With r2SCAN ΔSCF on r2SCAN+rVV10 geometries, we obtain for an O atom (bonded to O and 2 Hf of the surface) of adsorbed atomic O on bare (001) surface of monoclinic HfO2 (adsorbed at a surface density of 0.95 × 10¹⁴ per cm²) (remark: not checked against measurements; the surface is metastable, as it has a lower form) an O 1s XPS shift due to initial-state effects, relative to O with 2 bonded H neighbors in H2O vapor of 1.90 eV.